[r2SCAN ΔSCF on r2SCAN+rVV10 geometries] α-cristobalite SiO2 (101) with silanol number αOH = 4.9 nm⁻² (single silanols), O atom (in ClHO2V; bonded to H and V; accepting an H bond from O, donating an H bond to O) of the adsorbed product of the step O-VOCl2* + H2O → O-VOCl(OH)* + HCl (earlier: VOCl3 binds at O-H and loses Cl as HCl), coverage 0.61 per nm² (remark: its lab check passed, but had no case like this; the product may have lower forms): core-level O 1s binding energy (from the vacuum level of the adsorbate-free surface, calibrated to one measured line) = 537.80 eV, core-level O 1s binding-energy shift (relative to the substrate's own line) = -0.18 eV, initial-state part of the O 1s shift (relative to the substrate's own line) = 0.53 eV, final-state (screening) part of the O 1s shift (relative to the substrate's own line) = -0.71 eV